Computed values

| Crystal | Space group | System | Method | Remark | Result |
|---|---|---|---|---|---|
| α-sodium monouranate | - | - | HSE06 | - | calculated band-gap energy 3.86 eV |
| NbPt4SSe9 | P3m1 | - | rev-vdW-DF2 | - | DOS near EF (about ±0.4 eV) 0.358 states/eV per atom |
| MnIr4Ge6 | I-42m | on the lattice of MnCo4Ge6 | PBEsol | - | isotropic aggregate VS 2.437 km/s; Debye temperature ΘD from the average sound velocity 339.4 K |
| Hf3PAs | Cmcm | - | optB88-vdW | doubtful: it includes the strain energy of another functional's geometry | E_form -0.79 eV atom⁻¹ |